DFT results

At the r2SCAN+rVV10 level, GaMnSe3 (C2/m, No. 12) shows a Mn 3d PDOS per atom integrated over occupied states of 5.3, a Mn 3d-band center vs. VBM (occupied states) of -3.55 eV, a Ga 4s PDOS per atom integrated over occupied states of 1.0, a Ga 4s-band center vs. VBM (occupied states) of -7.48 eV, a Ga 4p PDOS per atom integrated over occupied states of 1.8 and a Se 4p PDOS per atom integrated over occupied states of 4.6.
At the r2SCAN+rVV10 level, HIRb (C2/m, No. 12) shows a Rb 4p PDOS per atom integrated over occupied states of 6.0, a Rb 4p-band center vs. VBM (occupied states) of -9.55 eV, a H 1s PDOS per atom integrated over occupied states of 1.0, a H 1s-band center vs. VBM (occupied states) of -5.29 eV, an I 5p PDOS per atom integrated over occupied states of 5.8 and an I 5p-band center vs. VBM (occupied states) of -0.42 eV.
According to r2SCAN, AsNiSr (I41md, No. 109) has a Ni 3d PDOS per atom integrated over occupied states of 9.0, a Ni 3d-band center vs. E_F (occupied states) of -1.42 eV, an As 4s PDOS per atom integrated over occupied states of 1.7, an As 4s-band center vs. E_F (occupied states) of -10.91 eV, an As 4p PDOS per atom integrated over occupied states of 4.4 and an As 4p-band center vs. E_F (occupied states) of -2.95 eV.
According to r2SCAN, Ti4FeSb2 (I4/mcm) has a Sb 5p PDOS per atom integrated over occupied states of 3.8 and a Sb 5p-band center vs. E_F (occupied states) of -3.13 eV.
According to r2SCAN, In2PdTi (P4/mmm, No. 123) has a Ti 3d PDOS per atom integrated over occupied states of 2.9, a Ti 3d-band center vs. E_F (occupied states) of -1.28 eV, a Pd 4d PDOS per atom integrated over occupied states of 9.4, a Pd 4d-band center vs. E_F (occupied states) of -3.28 eV, an In 5s PDOS per atom integrated over occupied states of 1.0 and an In 5s-band center vs. E_F (occupied states) of -6.41 eV.
According to r2SCAN+rVV10, F8H2SbTl (C2/m, No. 12) has a Sb 5p PDOS per atom integrated over occupied states of 0.8, a Sb 5p-band center vs. VBM (occupied states) of -4.82 eV, a H 1s PDOS per atom integrated over occupied states of 0.3, a H 1s-band center vs. VBM (occupied states) of -6.10 eV, a F 2p PDOS per atom integrated over occupied states of 5.6 and a F 2p-band center vs. VBM (occupied states) of -2.83 eV.
At the r2SCAN level, CoSnTi (Pnma, No. 62) shows a Sn 5p PDOS per atom integrated over occupied states of 3.2 and a Sn 5p-band center vs. E_F (occupied states) of -3.41 eV.
At the r2SCAN level, Sr2Pd3PtIn4 (P-4m2) shows an In 5p PDOS per atom integrated over occupied states of 2.2 and an In 5p-band center vs. E_F (occupied states) of -2.58 eV.
According to r2SCAN+rVV10, C12H18BBrN3P (P-1) has a P 3p PDOS per atom integrated over occupied states of 2.5, a P 3p-band center vs. VBM (occupied states) of -4.27 eV, a N 2p PDOS per atom integrated over occupied states of 3.1, a N 2p-band center vs. VBM (occupied states) of -4.54 eV, a Br 4p PDOS per atom integrated over occupied states of 5.0 and a Br 4p-band center vs. VBM (occupied states) of -2.27 eV.
According to r2SCAN+rVV10, Br2CsK2ORb (I4mm, No. 107) has an O 2p PDOS per atom integrated over occupied states of 5.4, an O 2p-band center vs. VBM (occupied states) of -0.40 eV, a Br 4p PDOS per atom integrated over occupied states of 5.7 and a Br 4p-band center vs. VBM (occupied states) of -3.81 eV.
At the r2SCAN level, Ga3In6Sn (R32, No. 155) shows a Ga 4p PDOS per atom integrated over occupied states of 2.1, a Ga 4p-band center vs. E_F (occupied states) of -3.52 eV, a Sn 5s PDOS per atom integrated over occupied states of 1.5, a Sn 5s-band center vs. E_F (occupied states) of -6.77 eV, a Sn 5p PDOS per atom integrated over occupied states of 2.5 and a Sn 5p-band center vs. E_F (occupied states) of -3.04 eV.
At the r2SCAN level, Ga9Ir2Y3 (Immm, No. 71) shows an Y 4d PDOS per atom integrated over occupied states of 2.2, an Y 4d-band center vs. E_F (occupied states) of -2.96 eV, an Ir 5d PDOS per atom integrated over occupied states of 8.1, an Ir 5d-band center vs. E_F (occupied states) of -3.06 eV, a Ga 4s PDOS per atom integrated over occupied states of 1.0 and a Ga 4s-band center vs. E_F (occupied states) of -7.52 eV.
At the r2SCAN level, Ca3N6Pm2U (C2/m, No. 12) shows a N 2p PDOS per atom integrated over occupied states of 4.2 and a N 2p-band center vs. VBM (occupied states) of -1.30 eV.
According to r2SCAN, ordered Hf0.5Zr0.5Cu (P4/mmm, No. 123) has a Hf 5d PDOS per atom integrated over occupied states of 3.3, a Hf 5d-band center vs. E_F (occupied states) of -2.36 eV, a Zr 4d PDOS per atom integrated over occupied states of 3.2, a Zr 4d-band center vs. E_F (occupied states) of -1.84 eV, a Cu 3d PDOS per atom integrated over occupied states of 9.6 and a Cu 3d-band center vs. E_F (occupied states) of -3.45 eV.
At the r2SCAN level, Tl2BaRuF8 (P2/m) shows a Tl 6s PDOS per atom integrated over occupied states of 1.9, a Tl 6s-band center vs. VBM (occupied states) of -3.22 eV, a Tl 6p PDOS per atom integrated over occupied states of 0.4, a Tl 6p-band center vs. VBM (occupied states) of -4.12 eV, a Ba 5p PDOS per atom integrated over occupied states of 5.9 and a Ba 5p-band center vs. VBM (occupied states) of -11.31 eV.
At the r2SCAN level, As4Ba2Rh5 (Fmmm, No. 69) shows a Ba 5p PDOS per atom integrated over occupied states of 6.0, a Ba 5p-band center vs. E_F (occupied states) of -13.65 eV, a Rh 4d PDOS per atom integrated over occupied states of 8.4, a Rh 4d-band center vs. E_F (occupied states) of -2.77 eV, an As 4s PDOS per atom integrated over occupied states of 1.6 and an As 4s-band center vs. E_F (occupied states) of -11.98 eV.
According to r2SCAN+rVV10, C16H18N4O2 (P-1, No. 2) has a C 2p PDOS per atom integrated over occupied states of 2.8, a C 2p-band center vs. VBM (occupied states) of -4.69 eV, a H 1s PDOS per atom integrated over occupied states of 0.7, a H 1s-band center vs. VBM (occupied states) of -5.33 eV, an O 2p PDOS per atom integrated over occupied states of 4.7 and an O 2p-band center vs. VBM (occupied states) of -2.39 eV.
According to r2SCAN, Cs3LaF7 (Cm) has a Cs 5p PDOS per atom integrated over occupied states of 5.9, a Cs 5p-band center vs. VBM (occupied states) of -4.73 eV, a La 5d PDOS per atom integrated over occupied states of 0.9, a La 5d-band center vs. VBM (occupied states) of -1.41 eV, a La 4f PDOS per atom integrated over occupied states of 0.2 and a La 4f-band center vs. VBM (occupied states) of -0.63 eV.
At the r2SCAN level, Ga4IrNiSc2 (Amm2, No. 38) shows a Sc 3d PDOS per atom integrated over occupied states of 1.8, a Sc 3d-band center vs. E_F (occupied states) of -2.10 eV, a Ni 3d PDOS per atom integrated over occupied states of 8.9, a Ni 3d-band center vs. E_F (occupied states) of -1.96 eV, an Ir 5d PDOS per atom integrated over occupied states of 8.1 and an Ir 5d-band center vs. E_F (occupied states) of -2.94 eV.
According to r2SCAN, HgNi2S3 (P-3m1, No. 164) has a Hg 5d PDOS per atom integrated over occupied states of 10, a Hg 5d-band center vs. E_F (occupied states) of -7.08 eV, a Ni 3d PDOS per atom integrated over occupied states of 8.6, a Ni 3d-band center vs. E_F (occupied states) of -2.58 eV, a S 3p PDOS per atom integrated over occupied states of 4.6 and a S 3p-band center vs. E_F (occupied states) of -4.04 eV.
According to r2SCAN, TiPdSn (P63/mmc) has a Sn 5p PDOS per atom integrated over occupied states of 3.0 and a Sn 5p-band center vs. E_F (occupied states) of -3.56 eV.
At the r2SCAN+rVV10 level, AgBr4KNa2 (Cmcm, No. 63) shows a K 3p PDOS per atom integrated over occupied states of 6.0, a K 3p-band center vs. VBM (occupied states) of -12.43 eV, an Ag 4d PDOS per atom integrated over occupied states of 9.9, an Ag 4d-band center vs. VBM (occupied states) of -2.12 eV, a Br 4p PDOS per atom integrated over occupied states of 5.7 and a Br 4p-band center vs. VBM (occupied states) of -1.58 eV.
According to r2SCAN, Ba2Ru4Ge3As (Amm2) has a Ge 4p PDOS per atom integrated over occupied states of 2.9, a Ge 4p-band center vs. E_F (occupied states) of -2.99 eV, an As 4s PDOS per atom integrated over occupied states of 1.6, an As 4s-band center vs. E_F (occupied states) of -11.57 eV, an As 4p PDOS per atom integrated over occupied states of 3.6 and an As 4p-band center vs. E_F (occupied states) of -3.93 eV.
According to r2SCAN, LiVN2 (Pna21) has a V 3d PDOS per atom integrated over occupied states of 3.1, a V 3d-band center vs. VBM (occupied states) of -3.06 eV, a N 2p PDOS per atom integrated over occupied states of 4.2 and a N 2p-band center vs. VBM (occupied states) of -2.36 eV.
At the r2SCAN level, RbSrInO3 (Cmcm) shows a Rb 4p PDOS per atom integrated over occupied states of 5.9, a Rb 4p-band center vs. VBM (occupied states) of -10.19 eV, an In 5s PDOS per atom integrated over occupied states of 0.6, an In 5s-band center vs. VBM (occupied states) of -4.05 eV, an In 5p PDOS per atom integrated over occupied states of 0.8 and an In 5p-band center vs. VBM (occupied states) of -2.14 eV.
At the r2SCAN level, HfNi2P4Pd2Zr2 (Pm, No. 6) shows a Pd 4d PDOS per atom integrated over occupied states of 9.2, a Pd 4d-band center vs. E_F (occupied states) of -3.96 eV, a P 3p PDOS per atom integrated over occupied states of 3.8 and a P 3p-band center vs. E_F (occupied states) of -4.59 eV.
According to r2SCAN, AlAu6Mn2 (P42/mnm, No. 136) has a Mn 3d PDOS per atom integrated over occupied states of 5.5, a Mn 3d-band center vs. E_F (occupied states) of -3.62 eV, an Au 5d PDOS per atom integrated over occupied states of 9.7, an Au 5d-band center vs. E_F (occupied states) of -5.10 eV, an Al 3p PDOS per atom integrated over occupied states of 2.7 and an Al 3p-band center vs. E_F (occupied states) of -4.63 eV.
At the r2SCAN+rVV10 level, Cs2CdPdCl6 (I4/mmm) shows a Cl 3p PDOS per atom integrated over occupied states of 5.6 and a Cl 3p-band center vs. VBM (occupied states) of -2.73 eV.
At the r2SCAN level, AgCuSbS4 (Imma) shows an Ag 4d PDOS per atom integrated over occupied states of 9.7, an Ag 4d-band center vs. E_F (occupied states) of -3.86 eV, a Cu 3d PDOS per atom integrated over occupied states of 9.5, a Cu 3d-band center vs. E_F (occupied states) of -2.97 eV, a Sb 5s PDOS per atom integrated over occupied states of 1.5 and a Sb 5s-band center vs. E_F (occupied states) of -10.78 eV.
At the r2SCAN level, GdNiAl4 (Cmcm) shows an Al 3p PDOS per atom integrated over occupied states of 2.1 and an Al 3p-band center vs. E_F (occupied states) of -3.45 eV.
At the r2SCAN level, BaGe6Rh4 (I-42m, No. 121) shows a Ba 5p PDOS per atom integrated over occupied states of 5.9, a Ba 5p-band center vs. E_F (occupied states) of -13.05 eV, a Rh 4d PDOS per atom integrated over occupied states of 8.4, a Rh 4d-band center vs. E_F (occupied states) of -3.19 eV, a Ge 4s PDOS per atom integrated over occupied states of 1.5 and a Ge 4s-band center vs. E_F (occupied states) of -8.84 eV.
According to r2SCAN, DyP5 (P21/m) has a Dy 5d PDOS per atom integrated over occupied states of 1.9, a Dy 5d-band center vs. VBM (occupied states) of -2.86 eV, a P 3p PDOS per atom integrated over occupied states of 3.5 and a P 3p-band center vs. VBM (occupied states) of -3.85 eV.